DFT results

r²SCAN gives CrNiRuRh (Pmmm) a volume-specific absorption cross-section σ_abs/V of a small sphere in H₂O (400–700 nm) of 7.1 μm²/μm³ and a volume-specific absorption cross-section σ_abs/V of a small sphere in H₂O (700–1350 nm) of 2.8 μm²/μm³.

r²SCAN gives monoclinic Ag4SF2 (P2/m, no. 10) a volume-specific absorption cross-section σ_abs/V of a small sphere in H₂O (400–700 nm) of 13 μm²/μm³ and a volume-specific absorption cross-section σ_abs/V of a small sphere in H₂O (700–1350 nm) of 12 μm²/μm³.

r²SCAN gives EuS (Pm-3m) a volume-specific absorption cross-section σ_abs/V of a small sphere in H₂O (400–700 nm) of 4.8 μm²/μm³ and a volume-specific absorption cross-section σ_abs/V of a small sphere in H₂O (700–1350 nm) of 8.9 μm²/μm³.

r²SCAN predicts that orthorhombic HfTiMo14 (Cmmm, no. 65) has a volume-specific absorption cross-section σ_abs/V of a small sphere in H₂O (400–700 nm) of 9.8 μm²/μm³ and a volume-specific absorption cross-section σ_abs/V of a small sphere in H₂O (700–1350 nm) of 3.6 μm²/μm³.

r²SCAN gives tetragonal MnPt3 (I4/mmm, no. 139) a volume-specific absorption cross-section σ_abs/V of a small sphere in H₂O (400–700 nm) of 11 μm²/μm³ and a volume-specific absorption cross-section σ_abs/V of a small sphere in H₂O (700–1350 nm) of 3.6 μm²/μm³.

r²SCAN gives orthorhombic Ba3AuAl4 (Pmmn, no. 59) a volume-specific absorption cross-section σ_abs/V of a small sphere in H₂O (400–700 nm) of 20 μm²/μm³ and a volume-specific absorption cross-section σ_abs/V of a small sphere in H₂O (700–1350 nm) of 5.8 μm²/μm³.

r²SCAN gives orthorhombic Ni2CoS4 (Imma, no. 74) a volume-specific absorption cross-section σ_abs/V of a small sphere in H₂O (400–700 nm) of 17 μm²/μm³ and a volume-specific absorption cross-section σ_abs/V of a small sphere in H₂O (700–1350 nm) of 5.3 μm²/μm³.

r²SCAN gives La4MgSn12 (Im-3m) a volume-specific absorption cross-section σ_abs/V of a small sphere in H₂O (400–700 nm) of 13 μm²/μm³ and a volume-specific absorption cross-section σ_abs/V of a small sphere in H₂O (700–1350 nm) of 3.1 μm²/μm³.

r²SCAN predicts that orthorhombic La2Ge3Si (Imm2, no. 44) has a volume-specific absorption cross-section σ_abs/V of a small sphere in H₂O (400–700 nm) of 18 μm²/μm³ and a volume-specific absorption cross-section σ_abs/V of a small sphere in H₂O (700–1350 nm) of 4.7 μm²/μm³.

r²SCAN gives BiReO4 (Cmcm) a volume-specific absorption cross-section σ_abs/V of a small sphere in H₂O (400–700 nm) of 23 μm²/μm³ and a volume-specific absorption cross-section σ_abs/V of a small sphere in H₂O (700–1350 nm) of 16 μm²/μm³.

r²SCAN gives orthorhombic Sc2ZrNi3Al3 (Amm2, no. 38) a volume-specific absorption cross-section σ_abs/V of a small sphere in H₂O (400–700 nm) of 14 μm²/μm³ and a volume-specific absorption cross-section σ_abs/V of a small sphere in H₂O (700–1350 nm) of 5.1 μm²/μm³.

r²SCAN gives tetragonal YMg2Sn (P4/mmm, no. 123) a volume-specific absorption cross-section σ_abs/V of a small sphere in H₂O (400–700 nm) of 15 μm²/μm³ and a volume-specific absorption cross-section σ_abs/V of a small sphere in H₂O (700–1350 nm) of 6.5 μm²/μm³.